First-principles data

RPBE//rev-vdW-DF2 run on surface reaction Al(C₂H₅)₂(ads) + ScI₃(ads) → Al(C₂H₅)₂I(ads) + ScI₂(ads) on Al/Sc-terminated Al₃Sc(111) (remark: this method puts whole depositions too far uphill; an adsorbate has partly split) finished: reaction energy (each species adsorbed separately) = 0.76 eV
harmonic transition-state theory on RPBE//rev-vdW-DF2 run on H-transfer step from adsorbed CH₂NC(CH₃)NC to the Ni(111) surface, CH₂NC(CH₃)NC* → CHNC(CH₃)NC* + H* finished: log10 of the forward rate constant in s⁻¹ (200 °C) = 7.2, log10 of the forward rate constant in s⁻¹ (300 °C) = 8.3, log10 of the forward rate constant in s⁻¹ (400 °C) = 9.0, log10 of the backward rate constant in s⁻¹ (300 °C, per site at unit coverages) = 7.0
r²SCAN+rVV10 on rev-vdW-DF2 geometries run on α-cristobalite SiO₂(101) (4.9 single silanols/nm²), ordered monolayer of the silanetriol C6H7F9O3Si (O-H* + R-Si(OH)3 → O-Si(OH)2R* + H2O, R = 1H,1H,2H,2H-perfluorohexyl), 2.45 molecules per square nanometre, with 1 in the computational cell (remark: this kind of calculation missed its lab check; such changes were mostly too negative; the silanes aren't cross-linked) finished: change in work function on coating (the step in the vacuum level, with no band bending) = 0.74 eV
CCSD(T)//ωB97X-D3(BJ) run on the gas-phase dissociative electron attachment e⁻ + AsF4 → AsF3 + F⁻ (remark: not checked against measurements) finished: thermochemical threshold energy at 0 K = -1.89 eV
r²SCAN+rVV10 with PBEsol's Born charges and ε∞ run on (La, Sc) co-doped Ruddlesden-Popper Sr₂TiO₄ (2 La on Sr sites and 2 Sc on Ti sites per 4 formula units), lowest arrangement found, stress-free, space group Pc, the ideal Ruddlesden-Popper cell's axes a ≤ b, single domain at 0 K and fixed strain (remark: this method missed its lab check) finished: permittivity between fields of ±1 MV/cm (along b) = 29.0, polarization induced by 1 MV/cm (along b, in the stiffer sense) = 2.47 μC/cm², energy density stored at 1 MV/cm (along b, in the stiffer sense) = 1.23 J/cm³, polarization induced by 1 MV/cm (along b, in the softer sense) = 2.49 μC/cm², energy density stored at 1 MV/cm (along b, in the softer sense) = 1.25 J/cm³
r²SCAN with semicore states run on amorphous In-Ga-O with In:Ga = 1:5, Ga atom (bonded to 6 O at 1.85 to 2.31 Å), defect-free, melt-quenched sample 2 (remark: such values missed their lab check; a learned potential made the glass) finished: quadrupole coupling C_Q of ⁷¹Ga = 28.3 MHz
harmonic transition-state theory on optB88-vdW//rev-vdW-DF2 run on H-transfer step from adsorbed CH₂C(CH)OH to the Pt(111) surface, CH₂C(CH)OH* → CH₂C(CH)O* + H* (remark: the same calculation in rev-vdW-DF2 missed its lab check on barriers) finished: log10 of the forward rate constant in s⁻¹ (200 °C) = 6.0, log10 of the forward rate constant in s⁻¹ (300 °C) = 7.2, log10 of the forward rate constant in s⁻¹ (400 °C) = 8.2, log10 of the backward rate constant in s⁻¹ (300 °C, per site at unit coverages) = 7.4
r²SCAN+rVV10 run on bare Ge(001)-(2×1) surface, biaxial strain −3.0%, reaction SiH2Cl2(g) → SiH2Cl* + Cl* (dissociative adsorption; the two halves go to facing atoms of two dimer rows) at whichever two nearby dimer atoms give the lowest path (bare Ge and bare Ge), cell cross-section 2.41 nm² parallel to the surface finished: length of the new Si-Ge bond in the product = 2.38 Å, length of the new Cl-Ge bond in the product = 2.22 Å
r²SCAN+rVV10 run on tetragonal (P42/nmc) phase of Hf₀.₅Zr₀.₅O₂ doped with Ca on 6.25% of cation sites, with 3.12% of the O sites vacant for charge compensation, epitaxially strained to the (111) plane of the polar phase at 0% biaxial strain, in its own lowest-energy orientation, single Hf₁₅Zr₁₅Ca₂O₆₂ SQS (remark: the tetragonal cell is distorted, and is tetragonal only on average) finished: density = 7.891 g/cm³, effective polar phonon frequency = 223 cm-1
PBEsol on r²SCAN+rVV10 geometries run on rutile TiO2 with 1 P for Ti and 1 N for O in 8 formula units, lowest arrangement found, stress-free, space group P1, the ideal rutile cell's axes a ≤ b (remark: this method missed its lab check) finished: optical permittivity along a = 6.25, optical permittivity along b = 6.72, optical permittivity along c = 7.93
binary-encounter-Bethe (BEB) theory on Hartree-Fock orbitals with an ωB97M-V threshold run on gaseous Mo(O)MeCl, name: chloro(methyl)oxomolybdenum (remark: not checked against measurements; Hartree-Fock's electronic state may differ from DFT's) finished: electron-impact ionization rate coefficient (Maxwellian electrons, kT = 2 eV) = 2e-16 m³/s, electron-impact ionization rate coefficient (Maxwellian electrons, kT = 3 eV) = 1.8e-15 m³/s, electron-impact ionization rate coefficient (Maxwellian electrons, kT = 5 eV) = 1.3e-14 m³/s, electron-impact ionization rate coefficient (Maxwellian electrons, kT = 10 eV) = 7.4e-14 m³/s
ωB97M-V/SMD//B3LYP-D4 run on Si–C bond-breaking reaction of Si(OH)₃-CH(SiH₃)₂ (a cluster modeling SiC or SiCO) with OH⁻ in water, 3 additional explicit water molecules, 1 M etchant, associative mechanism (remark: this method missed its lab check) finished: Gibbs energy barrier at 25 °C (largest rise from the reactants or any minimum reached first) = 75.1 kJ/mol, log10 of the Eyring rate per bond in s⁻¹ (25 °C, 1 mol/L of etchant) = -0.4, log10 of the second-order Eyring rate constant per bond in L mol⁻¹ s⁻¹ (25 °C, dilute limit) = 1.6
PBE0-D3(BJ)/SMD//B3LYP-D4 run on the aqueous cleavage of the Si-Si bond of SiF3-SiH3 (a cluster model of silicon) by F⁻, 3 further explicit waters, etchant at 1 mol/L, associative path (remark: this method missed its lab check) finished: Gibbs energy barrier at 25 °C (largest rise from the reactants or any minimum reached first) = 77.1 kJ/mol, log10 of the Eyring rate per bond in s⁻¹ (25 °C, 1 mol/L of etchant) = -0.7
r2SCAN run on amorphous In-Ga-Zn-O (In:Ga:Zn = 1:3:2), Zn atom (bonded to 4 O; to 5 O without the defect; 2.31 Å from the defect) at an O vacancy holding two H (charge +2; as one H on metal and a hydroxyl; the missing O was bonded to 1 In, 1 Ga and 2 Zn; nearest metals Ga at 1.7 Å, Zn at 2.1 Å, Zn at 2.3 Å, In at 2.8 Å and Ga at 3.5 Å) (remark: such values missed their lab check; a learned potential made the glass) finished: quadrupole coupling C_Q of ⁶⁷Zn = 26.6 MHz, field-gradient asymmetry η = 0.67
HSE06 run on oxygen vacancy near the a-HfO₂/a-In₃GaZn₂O₈ interface, layer: amorphous In₃GaZn₂O₈, distance from interface 2: 3.9 Å, bonded atoms: 4 In (remark: one site in one model; one charge is only metastable; the defect moves or rebonds away from this site; not converged with the cell's size; a lower structure may be missing; this method missed its lab check) finished: transition level above valence band of amorphous In3GaZn2O8 (+2/+1) = 4.71 eV, transition level below conduction band of amorphous In3GaZn2O8 (+2/+1) = -2.45 eV, transition level above valence band of amorphous HfO2 (+2/+1) = 4.83 eV, transition level below conduction band of amorphous HfO2 (+2/+1) = 0.72 eV
HISS run on monoclinic ZrO₂, Zr monovacancy, M_tot = 1 μ_B at q = -1, M_tot = 0 μ_B at q = -2, metastable state at q = -1 (remark: one charge is never the lowest (negative U); such values missed their lab check) finished: emission width at 0 K (electron capture at charge -1) = 0.55 eV